DFT results

Q: What does DD-PBE0 on HSE06 geometries give for a Ge_Si-Ge_Si pair in α-quartz silicon dioxide (charge -1, spin 1/2, about C1 symmetry, nucleus: O with 1 Si at 1.58 Å and 1 Ge at 1.80 Å, 1.8 Å from the atom with the most spin) (remark: this charge is never the stable one)?
A: The Fermi contact hyperfine coupling a_iso of ¹⁷O is -46.7 MHz, the uniaxial hyperfine constant b of the oxygen-17 nucleus (A∥ = a + 2b) is -2.91 MHz, the ¹⁷O NQCC is -6.13 MHz and the spin-up minus spin-down electron count in the atom's Voronoi cell is 0.020 electrons.

Q: What does PBEsol on HSE06 geometries give for Cl on O's site in monoclinic ZrO2 (P21/c) (charge +2, spin 1/2, on the O site with 3 Zr at a mean 2.09 Å, about C1 symmetry, nucleus: O with 3 Zr at 2.15 to 2.33 Å and 1 Cl at 2.40 Å, with the most spin) (remark: this charge is never the stable one)?
A: The Fermi contact hyperfine coupling a_iso of ¹⁷O is -23.8 MHz, the uniaxial hyperfine constant b of the oxygen-17 nucleus (A∥ = a + 2b) is -82.1 MHz, the ¹⁷O NQCC is -8.33 MHz and the spin-up minus spin-down electron count in the atom's Voronoi cell is 0.534 electrons.

Task: estimate the PBEsol on HSE06 geometries result for a C_Al-N_O pair in α-aluminium oxide (R3̄c, no. 167) (charge -1, spin 1/2, about C1 symmetry, nucleus: O with 1 C at 1.44 Å and 3 Al at 1.95 to 2.12 Å, 1.44 Å from the atom with the most spin) (remark: this charge is never the stable one).
Answer: Fermi contact hyperfine coupling a_iso of ¹⁷O -12.5 MHz, uniaxial hyperfine constant b of the oxygen-17 nucleus (A∥ = a + 2b) -9.95 MHz, ¹⁷O NQCC -8.11 MHz and spin-up minus spin-down electron count in the atom's Voronoi cell 0.056 electrons

Q: What does DD-PBE0 on HSE06 geometries give for an Al_Hf-Hᵢ pair in baddeleyite-type hafnium dioxide (charge -1, spin 1/2, about C1 symmetry, nucleus: O with 4 Hf at 2.12 to 2.28 Å, 2.16 Å from the atom with the most spin) (remark: this charge is never the stable one)?
A: The Fermi contact hyperfine coupling a_iso of ¹⁷O is -3.44 MHz, the uniaxial hyperfine constant b of the oxygen-17 nucleus (A∥ = a + 2b) is -6.76 MHz and the spin-up minus spin-down electron count in the atom's Voronoi cell is 0.087 electrons.

Q: What does DD-PBE0 on HSE06 geometries give for a F_O-Fᵢ pair in bixbyite indium sesquioxide (Ia3̄, no. 206) (charge +1, spin 1/2, about C1 symmetry, nucleus: O with 4 In at 2.09 to 2.45 Å and 1 F at 2.39 Å, with the most spin)?
A: The Fermi contact hyperfine coupling a_iso of ¹⁷O is -27.9 MHz, the uniaxial hyperfine constant b of the oxygen-17 nucleus (A∥ = a + 2b) is -79.2 MHz, the ¹⁷O NQCC is -8.69 MHz and the spin-up minus spin-down electron count in the atom's Voronoi cell is 0.493 electrons.

Q: What does r2SCAN on HSE06 geometries give for a Vac_O center in orthorhombic disilicon dinitride oxide (Cmc2₁, no. 36) (charge +1, spin 1/2, about Cs symmetry, nucleus: O with 2 Si at 1.62 to 1.63 Å, 4.13 Å from the atom with the most spin, mean of 2 alike) (remark: this charge is never the stable one; in a test radical the isotropic part was over 25% off the all-electron value)?
A: The Fermi contact hyperfine coupling a_iso of ¹⁷O is -1.75 MHz and the uniaxial hyperfine constant b of the oxygen-17 nucleus (A∥ = a + 2b) is -0.62 MHz.

Task: estimate the hybrid DFT (HSE06) result for an Al_Hf center in monoclinic hafnium zirconate (Pc, no. 7) (polar orthorhombic phase, Hf and Zr in alternate (001) planes, charge 0, spin 1/2, about C1 symmetry, nucleus: O with 1 Al at 1.97 Å, 1 Zr at 2.40 Å and 1 Hf at 2.44 Å, with the most spin) (remark: a lower, rearranged state exists).
Answer: Fermi contact hyperfine coupling a_iso of ¹⁷O -50.0 MHz, uniaxial hyperfine constant b of the oxygen-17 nucleus (A∥ = a + 2b) -124 MHz, ¹⁷O NQCC -13.4 MHz, η_EFG 0.28, spin-up minus spin-down electron count in the atom's Voronoi cell 0.824 electrons and spin-up minus spin-down s occupation in the atom's PAW sphere 0.012 electrons

Task: estimate the DD-PBE0 on HSE06 geometries result for a Ti_Sn center in cassiterite (stannic oxide) (charge +1, spin 1/2, about C2v symmetry, nucleus: O with 1 Ti at 1.97 Å and 2 Sn at 2.09 Å, 2.79 Å from the atom with the most spin, mean of 4 alike).
Answer: Fermi contact hyperfine coupling a_iso of ¹⁷O -3.14 MHz, uniaxial hyperfine constant b of the oxygen-17 nucleus (A∥ = a + 2b) -4.16 MHz, ¹⁷O NQCC 4.39 MHz and spin-up minus spin-down electron count in the atom's Voronoi cell 0.022 electrons

Q: What does DD-PBE0 on HSE06 geometries give for a Cu_Ga center in beta-gallia (charge -1, spin 1/2, on the Ga site with 6 O at a mean 2.00 Å, about C1 symmetry, nucleus: O with 2 Ga at 1.80 to 1.88 Å and 1 Cu at 2.08 Å, 2.08 Å from the atom with the most spin)?
A: The Fermi contact hyperfine coupling a_iso of ¹⁷O is -9.77 MHz, the uniaxial hyperfine constant b of the oxygen-17 nucleus (A∥ = a + 2b) is -4.06 MHz, the ¹⁷O NQCC is -4.66 MHz and the spin-up minus spin-down electron count in the atom's Voronoi cell is 0.017 electrons.

Q: What does DD-PBE0 on HSE06 geometries give for a Hᵢ-Oᵢ pair in monoclinic indium gallium zinc oxide (P2/m, no. 10) (Ga and Zn ordered in rows, charge 0, spin 1/2, about C1 symmetry, nucleus: O with 1 H at 0.97 Å, 1 Ga at 1.86 Å and 2 Zn at 1.97 to 2.20 Å, part of the defect, 2.23 Å from the atom with the most spin) (remark: this charge is never the stable one)?
A: The Fermi contact hyperfine coupling a_iso of ¹⁷O is -39.4 MHz, the uniaxial hyperfine constant b of the oxygen-17 nucleus (A∥ = a + 2b) is -23.5 MHz, the ¹⁷O NQCC is -5.26 MHz and the spin-up minus spin-down electron count in the atom's Voronoi cell is 0.121 electrons.

Q: What does hybrid DFT (HSE06) give for an Al_Ti-Vac_O pair in anatase (titania) (charge +2, spin 1/2, about C1 symmetry, nucleus: O with 3 Ti at 1.93 to 2.00 Å, 2.71 Å from the atom with the most spin) (remark: the defect's images may have set the spin's place)?
A: The Fermi contact hyperfine coupling a_iso of ¹⁷O is -8.45 MHz, the uniaxial hyperfine constant b of the oxygen-17 nucleus (A∥ = a + 2b) is -6.32 MHz, the ¹⁷O NQCC is -1.16 MHz, the η_EFG is 0.80, the spin-up minus spin-down electron count in the atom's Voronoi cell is 0.035 electrons and the spin-up minus spin-down s occupation in the atom's PAW sphere is 0.001 electrons.

Task: estimate the DD-PBE0 on HSE06 geometries result for a Vac_Mg-Vac_O pair in B1 magnesia (charge +1, spin 1/2, about C4v symmetry, nucleus: O with 6 Mg at 2.08 to 2.14 Å, 2.95 Å from the atom with the most spin, mean of 4 alike).
Answer: Fermi contact hyperfine coupling a_iso of ¹⁷O -2.61 MHz, uniaxial hyperfine constant b of the oxygen-17 nucleus (A∥ = a + 2b) -4.16 MHz, ¹⁷O NQCC -0.68 MHz and spin-up minus spin-down electron count in the atom's Voronoi cell 0.022 electrons